HSE06 gives LiCu₃O₂ [Ibam] a magnetization M of 0.00 μB per atom. r2SCAN predicts that ZnAu2O4 [C2/c] has a magnetization M of 0.00 μB per atom. r2SCAN predicts that InAlSiS₄ [Fdd2] has a magnetization M of 0.00 μB per atom. r2SCAN predicts that Li2ZnB2 [R-3m] has a magnetization M of 0.00 μB per atom.